amorphous In-Zn oxide (In:Zn = 2:1), In atom (bonded to 4 O at 2.00 to 2.15 Å), defect-free, quenched sample 7; HSE06 on r2SCAN geometries (remark: such values missed their lab check, which had only other elements; a learned potential made the glass; the sign means little, as η is near 1); indium-115 quadrupolar coupling C_Q: -264 MHz
amorphous multicomponent oxide with In, Ga and Zn cations in a mole ratio of 2:3:1, In atom (bonded to 5 O; 3.86 Å from the defect) at an O vacancy holding one H (charge +1; as H on metal; the missing O was bonded to 2 In, 1 Ga and 1 Zn; nearest metals Ga at 2.1 Å, In at 2.2 Å, Zn at 2.3 Å, In at 2.9 Å and Ga at 3.5 Å); HSE06 on r2SCAN geometries (remark: such values missed their lab check, which had only other elements; a learned potential made the glass); indium-115 quadrupolar coupling C_Q: 178 MHz
non-crystalline In-Ga oxide of metal composition In:Ga = 3:1, In atom (bonded to 5 O; 2.74 Å from the defect) at an O vacancy holding one H (charge +1; as H on metal; the missing O was bonded to 3 In and 1 Ga; nearest metals In at 2.0 Å, In at 2.4 Å, Ga at 2.5 Å, In at 2.6 Å and In at 2.8 Å); LAK on r2SCAN geometries (remark: such values missed their lab check, which had only other elements; a learned potential made the glass; includes a lasting rearrangement of the glass; the sign means little, as η is near 1); indium-115 quadrupolar coupling C_Q: 151 MHz
non-crystalline In-Zn oxide of metal composition In:Zn = 5:1, In atom (bonded to 6 O; 2.43 Å from the defect) at an O vacancy holding two H (charge +2; as one H on metal and a hydroxyl; the missing O was bonded to 3 In; nearest metals In at 2.0 Å, In at 2.3 Å, In at 2.7 Å, Zn at 2.8 Å and In at 3.5 Å); r²SCAN (remark: such values missed their lab check, which had only other elements; a learned potential made the glass); indium-115 quadrupolar coupling C_Q: 136 MHz; electric field gradient asymmetry parameter: 0.89
amorphous In2O3, In atom (bonded to 6 O; 2.68 Å from the defect) at interstitial H (charge -1; as a hydroxyl; nearest metals In at 2.6 Å, In at 2.7 Å, In at 2.7 Å, In at 2.9 Å and In at 3.5 Å); r²SCAN (remark: such values missed their lab check, which had only other elements; a learned potential made the glass; it may ionize in a larger cell; metals trap two of the electrons, and in HSE06 such forms are almost never as stable as charge +1; includes a lasting rearrangement of the glass); indium-115 quadrupolar coupling C_Q: 242 MHz; electric field gradient asymmetry parameter: 0.89
a-InGaZnO4, In atom (bonded to 5 O; to 6 O without the defect; 2.53 Å from the defect) at an O vacancy holding one H (charge -1; as H on metal; the missing O was bonded to 3 In and 1 Zn; nearest metals In at 1.7 Å, Zn at 1.7 Å, In at 2.1 Å, In at 2.5 Å and Ga at 3.6 Å); HSE06 on r2SCAN geometries (remark: such values missed their lab check, which had only other elements; a learned potential made the glass; it may ionize in a larger cell; metals trap two of the electrons, and in HSE06 such forms are almost never as stable as charge +1); indium-115 quadrupolar coupling C_Q: 155 MHz
amorphous multicomponent oxide with In, Ga and Zn cations in a mole ratio of 10:1:1, In atom (bonded to 6 O; 3.72 Å from the defect) at an O vacancy (charge +2; the missing O was bonded to 4 In; nearest metals In at 2.3 Å, In at 2.5 Å, In at 2.5 Å, In at 3.1 Å and In at 3.6 Å); LAK on r2SCAN geometries (remark: such values missed their lab check, which had only other elements; a learned potential made the glass; the sign means little, as η is near 1); indium-115 quadrupolar coupling C_Q: 288 MHz
amorphous multicomponent oxide with In, Ga and Zn cations in a mole ratio of 4:1:1, In atom (bonded to 6 O; 3.08 Å from the defect) at an O vacancy (charge +2; the missing O was bonded to 2 In and 1 Zn; nearest metals Zn at 1.9 Å, In at 1.9 Å, In at 2.3 Å, In at 3.1 Å and In at 3.2 Å); r²SCAN (remark: such values missed their lab check, which had only other elements; a learned potential made the glass); indium-115 quadrupolar coupling C_Q: 249 MHz; electric field gradient asymmetry parameter: 0.27
amorphous multicomponent oxide with In, Ga and Zn cations in a mole ratio of 3:2:1, In atom (bonded to 6 O at 2.03 to 2.48 Å), defect-free, melt-quenched sample 5; HSE06 on r2SCAN geometries (remark: such values missed their lab check, which had only other elements; a learned potential made the glass); indium-115 quadrupolar coupling C_Q: 310 MHz
non-crystalline In-Ga oxide of metal composition In:Ga = 1:1, In atom (with a share of the trapped electrons; neighbours O at 2.17, 2.18, 2.18 and 2.24 Å; nearest metal Ga at 3.09 Å; 1.96 Å from the defect) at an O vacancy (charge 0; the missing O was bonded to 3 In and 1 Ga; nearest metals Ga at 1.5 Å, In at 2.0 Å, In at 2.4 Å, In at 2.5 Å and Ga at 3.5 Å); LAK on r2SCAN geometries (remark: such values missed their lab check, which had only other elements; a learned potential made the glass); indium-115 quadrupolar coupling C_Q: 318 MHz; electric field gradient asymmetry parameter: 0.11
non-crystalline In-Zn oxide of metal composition In:Zn = 1:1, In atom (bonded to 5 O at 2.08 to 2.26 Å), defect-free, melt-quenched sample 6; r²SCAN (remark: such values missed their lab check, which had only other elements; a learned potential made the glass; the sign means little, as η is near 1); indium-115 quadrupolar coupling C_Q: -140 MHz; electric field gradient asymmetry parameter: 0.95
amorphous In-Ga-Zn oxide (In:Ga:Zn = 3:1:1), In atom (bonded to 5 O; to 6 O without the defect; 2.63 Å from the defect) at an O vacancy holding two H (charge +2; as one H on metal and a hydroxyl; the missing O was bonded to 4 In; nearest metals In at 2.1 Å, In at 2.5 Å, In at 2.6 Å, In at 3.1 Å and In at 3.7 Å); LAK on r2SCAN geometries (remark: such values missed their lab check, which had only other elements; a learned potential made the glass); indium-115 quadrupolar coupling C_Q: 129 MHz